Calculated properties

formula, space group, case, functional, remark, result
As1 Cd1 P1 Si1, No. 24, -, vdW-DF2, -, calculated electronic band gap 0.37 eV
Na2US3, C2/m, "(010) surface, 17.8 Å film", rVV10, -, largest single-site spin moment (m_max) 1.939 μ_B
dizirconium silicide, No. 140, "Sb_{Si} center, 1 in 8", DFT (LDA), doubtful: it includes the strain energy of another functional's geometry, substitutional energy 0.66 eV
As5 Ga2 In4 P1, No. 1, "V_{In}[0] center (site 1 of 4), 36-atom cell, from the pure elements", DFT-PBEsol, -, E_form 2.99 eV
Ag1 Au1 In1 (110) surface, No. 107, 10.1 Å film, r2SCAN+SOC, -, E_vac − E_F 4.48 eV
Mg1 O6 Si2 Sn1 (001) surface, No. 15, 5.1 Å film, HISS, -, calculated lowest direct bandgap 5.922 eV
Nb3 O10 V1, No. 6, -, HSE06+D3, -, density 4.362 g/cm3; avg. NN distance r_NN 1.796 angstrom; a 3.965 angstrom; lattice parameter b 3.742 angstrom; lattice constant c 12.56 angstrom; conventional-cell β 90.08 °
YAP (yttrium orthoaluminate), -, "Cr_{Al} center, 1 in 8", DFT-PBEsol, -, net μ_spin per cell 3 μ_B; largest single-site spin moment (m_max) 2.410 μ_B